Calculated properties

Task: estimate the DFT-HSE06 result for Hf on In's site next to a vacancy of O in bixbyite In2O3 (Ia-3) (on the In site with 6 O neighbours at a mean 2.19 Å, net spin 0 μB at charge +3 and 1 μB at charge +2) (remark: the pair isn't bound at some charges; such energies were too low in their lab check).
Answer: vertical photoionization energy (electron release from charge +2) 0.96 eV

Task: estimate the DFT-HSE06 result for a silicon substitutional on hafnium (SiHf) in ferroelectric orthorhombic hafnium(IV) oxide (net magnetization 1 μB (q = -1), 0 μB (q = -2)) (remark: such energies were too low in their lab check).
Answer: vertical photoionization energy (electron release from charge -2) 2.41 eV and vertical emission energy if radiative (hole capture at charge -2) 3.68 eV